r²SCAN predicts that the v_Ga–Fe_Ga pair in GaN (M_tot = 5 μ_B at q = -1, M_tot = 6 μ_B at q = -2) (remark: may be a broken-symmetry spin state; the spin is unsure; a lower electronic state was found; such values missed their lab check) has a Franck–Condon relaxation energy in charge state -1 after a vertical transition from charge state -2 of 0.37 eV, a Huang-Rhys parameter for charge state -1, from the relaxed geometry of charge state -2 of 6.8, an effective phonon energy ħΩ in charge state -1, along the -1/-2 configuration coordinate of 42 meV, a Franck–Condon relaxation energy in charge state -2 after a vertical transition from charge state -1 of 0.43 eV, a Huang-Rhys parameter for charge state -2, from the relaxed geometry of charge state -1 of 7.8 and an effective phonon energy ħΩ in charge state -2, along the -1/-2 configuration coordinate of 46 meV.
r²SCAN gives Ga on Si's site next to Zr on Si's site in alpha-quartz SiO2 [P3221] (net spin 2 μB at charge +1 and 1 μB at charge 0, in a metastable form at charge 0) (remark: it has rearranged away from the named sites; the same atoms are lower as another defect; one charge would lose its carrier to a band; such values missed their lab check) a Franck–Condon relaxation energy in charge state 0 after a vertical transition from charge state +1 of 2.69 eV.
r2SCAN with HSE06 band edges gives the Au_i defect in zinc-blende Ge0.5Si0.5 [F-43m] (remark: a lower state may be missing; unreliable, as a larger cell changes the relaxation energy greatly) a relaxation energy for hole capture in charge state 0 of 0.21 eV.
HSE06 gives interstitial W in α-Al2O3 [R-3c] (net spin 1 μB at charge +5 and 0 μB at charge +4) (remark: one charge is never the lowest (negative U); the same atoms are lower as another defect; it has rearranged away from the named sites; a lower electronic state was found; an unsure charge correction; such values missed their lab check) a Franck–Condon relaxation energy in charge state +5 after a vertical transition from charge state +4 of 1.92 eV and a Franck–Condon relaxation energy in charge state +4 after a vertical transition from charge state +5 of 1.70 eV.
DD-r2SCAN gives the N_O defect in ordered Hf0.5Zr0.5O2 [Pc] (initial O site with Hf×2, Zr×2 at ⟨d⟩ = 2.19 Å, final O site after gaining an electron with Hf×2, Zr×2 at ⟨d⟩ = 2.19 Å, spin moment 0 μB at q = +5, 1 μB at q = +4, metastable configuration for q = +4) (remark: it has rearranged away from the named sites; one charge is never the lowest (negative U); an unsure charge correction; a lower structure may be missing; such values missed their lab check) a Franck–Condon relaxation energy in charge state +5 after a vertical transition from charge state +4 of 1.40 eV, a Huang-Rhys parameter for charge state +5, from the relaxed geometry of charge state +4 of 60, an effective phonon energy ħΩ in charge state +5, along the +5/+4 configuration coordinate of 20 meV, a Franck–Condon relaxation energy in charge state +4 after a vertical transition from charge state +5 of 1.29 eV, a Huang-Rhys parameter for charge state +4, from the relaxed geometry of charge state +5 of 52 and an effective phonon energy ħΩ in charge state +4, along the +5/+4 configuration coordinate of 21 meV.
HSE06 predicts that a vacancy of O in ZrSiO4 [I41/amd] (net spin 1 μB at charge +1 and 0 μB at charge 0) (remark: one charge is never the lowest (negative U); such values missed their lab check) has a Franck–Condon relaxation energy in charge state +1 after a vertical transition from charge state 0 of 1.39 eV, a Huang-Rhys parameter for charge state +1, from the relaxed geometry of charge state 0 of 33, an effective phonon energy ħΩ in charge state +1, along the +1/0 configuration coordinate of 37 meV, a Franck–Condon relaxation energy in charge state 0 after a vertical transition from charge state +1 of 1.37 eV, a Huang-Rhys parameter for charge state 0, from the relaxed geometry of charge state +1 of 31 and an effective phonon energy ħΩ in charge state 0, along the +1/0 configuration coordinate of 39 meV.
DD-r2SCAN predicts that Si on Hf's site next to a vacancy of O in monoclinic HfO2 [P21/c] (on the O site with 3 Hf neighbours at a mean 2.08 Å, net spin 0 μB at charge +2 and 1 μB at charge +1) (remark: one charge is never the lowest (negative U); such values missed their lab check) has a Franck–Condon relaxation energy in charge state +2 after a vertical transition from charge state +1 of 1.50 eV, a Huang-Rhys parameter for charge state +2, from the relaxed geometry of charge state +1 of 61, an effective phonon energy ħΩ in charge state +2, along the +2/+1 configuration coordinate of 21 meV, a Franck–Condon relaxation energy in charge state +1 after a vertical transition from charge state +2 of 1.36 eV, a Huang-Rhys parameter for charge state +1, from the relaxed geometry of charge state +2 of 54 and an effective phonon energy ħΩ in charge state +1, along the +2/+1 configuration coordinate of 21 meV.
HSE06 gives the Mg_Si–B_C pair in 4H-SiC (at the h site of Si and the k site of C, spin moment 1 μB in charge state 0 and 0 μB in charge state -1) (remark: one charge is never the lowest (negative U); such values missed their lab check) a Franck–Condon relaxation energy in charge state 0 after a vertical transition from charge state -1 of 0.28 eV, a Huang-Rhys parameter for charge state 0, from the relaxed geometry of charge state -1 of 4.3, an effective phonon energy ħΩ in charge state 0, along the 0/-1 configuration coordinate of 55 meV, a Franck–Condon relaxation energy in charge state -1 after a vertical transition from charge state 0 of 0.36 eV, a Huang-Rhys parameter for charge state -1, from the relaxed geometry of charge state 0 of 5.0 and an effective phonon energy ħΩ in charge state -1, along the 0/-1 configuration coordinate of 63 meV.
HSE06 predicts that the Ta_Al defect in AlN (M_tot = 0 μ_B at q = +2, M_tot = 1 μ_B at q = +1) (remark: such values missed their lab check) has a Franck–Condon relaxation energy in charge state +2 after a vertical transition from charge state +1 of 0.86 eV, a Huang-Rhys parameter for charge state +2, from the relaxed geometry of charge state +1 of 19, an effective phonon energy ħΩ in charge state +2, along the +2/+1 configuration coordinate of 38 meV, a Franck–Condon relaxation energy in charge state +1 after a vertical transition from charge state +2 of 0.81 eV, a Huang-Rhys parameter for charge state +1, from the relaxed geometry of charge state +2 of 19 and an effective phonon energy ħΩ in charge state +1, along the +2/+1 configuration coordinate of 35 meV.